| crystal | functional | reaction energy [eV] |
|---|---|---|
| CO leaving F2(H3SiO)Si-OCF | B3LYP-D4 (Psi4) | -2.280 |